We ran r2SCAN+rVV10 with HSE06 band edges on the orthorhombic BaBr₂ (001)/hexagonal MoSe₂ (0001) heterojunction and found that its barrier height for holes going from BaBr₂ to MoSe₂ is -1.09 eV and its barrier height for electrons going from MoSe₂ to BaBr₂ is 2.70 eV.

When the crystalline Nb₃Pb–a-Al₂O₃ interface, with 2 interfacial O atoms per nm² is calculated with r2SCAN with HSE06 band edges (remark: a learned potential made the glass; doubtful), the p-SBH is 4.608 eV.

We ran r2SCAN+rVV10 on hexagonal Ru (0001) on a tetragonal CuGaS₂ (103) substrate and found that its closest atomic contact across the interface is 2.29 Å and its interface dipole potential is -0.22 eV.

When the tetragonal Mg₂NF (001)/tetragonal PbTiO₃ (210) heterojunction is calculated with r2SCAN+rVV10 with HSE06 band edges, the barrier height for holes going from Mg₂NF to PbTiO₃ is 0.58 eV and the barrier height for electrons going from PbTiO₃ to Mg₂NF is 1.39 eV.

When rhombohedral BaSiF₆ (101̄0) covered by cubic Pb (100) is calculated with r2SCAN+rVV10 with HSE06 band edges (remark: this method failed a lab check: a barrier's change between two metals on one substrate), the n-SBH is 3.57 eV and the p-SBH is 6.75 eV.

When Al0.125Ga0.875As/GaAs0.625P0.375 on Al0.125Ga0.875As(001) is calculated with HSE06 + spin-orbit coupling, the barrier height for electrons going from Al₀.₁₂₅Ga₀.₈₇₅As to GaAs₀.₆₂₅P₀.₃₇₅ is 0.135 eV, the barrier height for holes going from Al₀.₁₂₅Ga₀.₈₇₅As to GaAs₀.₆₂₅P₀.₃₇₅ is 0.029 eV, the theoretical band gap E_g of Al₀.₁₂₅Ga₀.₈₇₅As is 1.436 eV and the theoretical band gap E_g of GaAs₀.₆₂₅P₀.₃₇₅ is 1.600 eV.

When cubic LuMg (100) on an orthorhombic ZrSi₂ (010) substrate is calculated with r2SCAN+rVV10, the work per unit area to separate the interface into two free surfaces is 4.19 J/m², the closest atomic contact across the interface is 2.87 Å and the junction contact potential is -2.22 eV.

We ran r2SCAN+rVV10 on trigonal ZrS₂ (0001) on a tetragonal InGaSb₂ (112) [zincblende (110)] substrate and found that its work per unit area to separate the interface into two free surfaces is 0.23 J/m², its closest atomic contact across the interface is 3.31 Å and its interface dipole potential is 0.79 eV.